Computed values

formula & system & method & remark & segregation energy at the most favourable site relative to the corresponding bulk NiAl site, negative if bound [eV] \\
\hline
interstitial O solute at the symmetric Σ5 (210) grain boundary with tilt axis [001] in CsCl-structure NiAl & 1.36 at/nm² of solute & DFT-r2SCAN & not checked against measurements & -2.22 \\